First-principles data

With DFT-r2SCAN, we obtain for trigonal AuGaSe<sub>2</sub> (P3m1) (constrained to the AuScSe<sub>2</sub> lattice) a density of states within about 0.2 eV of the Fermi energy of 0.233 states/eV per atom. Calculations on a 2D slab of MnS<sub>2</sub> with DFT-r2SCAN (remark: not the ground state; doubtful) yield a VBM depth below vacuum of 6.0 eV.